HSE06-D3//r2SCAN+rVV10 predicts that benzaldehyde adsorbed on Si(100)-(2×1), with one Cl on each dimer atom (coverage 0.85 per nm², intact) (remark: not checked against measurements; at best metastable, as a reacted form is lower in r2SCAN+rVV10) has an adsorbate binding energy Eb (more negative = stronger binding) of -0.43 eV.
r2SCAN+rVV10 predicts that HfCl₄ adsorbed on α-cristobalite SiO₂(101) with 4.9 Cl per nm² (coverage 0.61 per nm², intact) (remark: not checked against measurements) has an adsorbate binding energy Eb (more negative = stronger binding) of -0.37 eV.
ωB97M-V//r2SCAN+rVV10 gives Si2H6 adsorbed on hydroxylated α-Al2O3(0001), with 15.3 bridging OH per nm² (coverage 0.73 per nm², intact) (remark: not checked against measurements) an adsorbate binding energy Eb (more negative = stronger binding) of -0.44 eV.
rev-vdW-DF2//r2SCAN+rVV10 gives ZrCp(NMe2)3 adsorbed on hydroxylated monoclinic HfO2(-111), with 2.3 terminal OH, 2.3 bridging OH and 2.3 H2O per nm² (coverage 0.76 per nm², intact) (remark: not checked against measurements) an adsorbate binding energy Eb (more negative = stronger binding) of -0.82 eV.